Simulation summary

| crystal | case | functional | tungsten-chlorine distance in the transition-state geometry, for the bond that forms [angstrom] | oxygen-hydrogen distance in the transition-state geometry, for the bond that forms [angstrom] | chlorine-hydrogen distance in the transition-state geometry, for the bond that breaks [angstrom] | length of the shortest of 3 scissile O-W bonds in the transition-state geometry [angstrom] | O–W separation at the saddle point (longest of 3 bonds broken in the reaction) [angstrom] | lower bound on the barrier's imaginary frequency along the reaction coordinate at the transition state [cm^-1] |
|---|---|---|---|---|---|---|---|---|
| W(110), with half a layer of O in threefold hollows (2×1) | etch step *W + *OH + HCl(g) → *W-Cl + H2O(g) (HCl turning OH into H2O; once the site has reacted with 1 HCl), 1.13 nm² cell | r²SCAN+rVV10 | 3.51 | 1.71 | 1.34 | 2.18 | 3.13 | 30 |